Within r2SCAN ΔSCF on r2SCAN+rVV10 geometries, an N atom (bonded to 2 C and Zr; one of 2 alike) of intact adsorbed ZrCp(NMe2)3 on a-HfO$_{2}$ with OH coverage of 6.7 nm⁻² (adsorbed at an areal density of 0.84/nm²) (remark: its lab check passed, but had no case like this; one small patch, and a learned potential made the glass; a bond of the surface opens) is found to have a core-level N 1s binding energy (from the vacuum level of the adsorbate-free surface, calibrated to one measured line) of 401.96 eV.
Within rev-vdW-DF2//r2SCAN+rVV10, the reaction Al* + 3 F* + 2 Sn(acac)2(g) → Al vacancy + AlF(acac)2(g) + 2 SnF(acac)(g) at a top Al atom (originally bonded to 5 F) on AlF$_{3}$ in the amorphous phase (lateral cell area of 1.39 nm²) (remark: r2SCAN+rVV10 missed its lab check on which materials etch; one site of one small amorphous model) is found to have an overall reaction energy per atom removed of 2.30 eV.
the dissociation step CH$_{3}$C(CH$_{2}$)CH$_{2}$(ad) → C(CH2)3(ad) + H(ad) on the Ru(10-15) facet (tmm: trimethylenemethane) was studied in rev-vdW-DF2 (remark: not checked against measurements), where its reaction energy (each species adsorbed separately) equals -0.27 eV.
The reaction N-H* + HfCp(NMe2)3 → N-Hf(C5H5)(NMe2)2* + HNMe2 (HfCp(NMe2)3 = (cyclopentadienyl)tris(dimethylamido)hafnium) on amorphous Si3N4 with 4.3 F and 4.3 NH per nm² (1.16 nm² cell) was studied in ωB97M-V//r2SCAN+rVV10 (remark: not checked against measurements; its edge-sharing tetrahedra may be unusually reactive; one patch of a glass that a learned potential made; other bonds change too; the slab has a lower form), where its reaction energy (from the separated reactants to the adsorbed products) equals -1.81 eV, its reaction energy (from the separated reactants to the separated products) equals -0.78 eV and its desorption energy of the gaseous product equals 1.04 eV.